DFT results

RPBE at r2SCAN's lattice predicts that a C_O-Si_Ga pair in monoclinic gallium sesquioxide (charge state 0, 3-fold coordinated O site and 4-fold coordinated Ga site, C1 symmetry) has a mean separation of the defect's silicon atom from 3 neighbouring oxygen atoms of 1.681 Å and a C–Si bond length at the defect of 1.770 Å. r2SCAN+rVV10 on rev-vdW-DF2 geometries gives an ordered monolayer of the alkene C14H25F3 (Ge-H* + R-CH=CH2 → Ge-CH2CH2R*, R = 12,12,12-trifluorododecyl) on Ge(100)-(2×1), with one H on each dimer atom (3.13 molecules per nm², 2 per cell) (remark: this kind of calculation missed its lab check; such changes were mostly too negative) a ΔWF upon coating (vacuum-level offset, band bending not included) of 0.38 eV. B3LYP-D4/C-PCM predicts that the intermediate in the aqueous cleavage of the Si-H bond of Si(GeH3)3-H (a cluster model of SiGe) by HF2⁻ with NH4⁺ (3 further explicit waters, etchant at 1 mol/L, its parts already together, associative path; at this point: adduct) has a distance between the central Si and the leaving H of 1.487 Å, an internuclear separation R(Si–F) of the new bond of 1.873 Å and an angle θ between the newly formed bond and the bond to the leaving group (LG) of 87 degrees. r2SCAN on r2SCAN+rVV10 geometries gives a Sb atom (in C4H10O2Sb; bonded to 2 O, and to Si of the surface) of the adsorbed product of the step Si-H* + Sb(OEt)3 → Si-Sb(OEt)2* + EtOH on H/Si(100)-(2×1) (1 ML, one H per dimer atom) (surface concentration Γ = 0.85 nm⁻²) (remark: the product may have lower forms; less sure, as electrons probably drifted into a level that the hole pulls down) a Bader atomic charge q(Sb) in the core-hole final state, hole charge counted of 1.27 e and a number of electrons gained by the adsorbate on core-hole formation from Bader analysis, which overestimates the charge transfer of 0.65.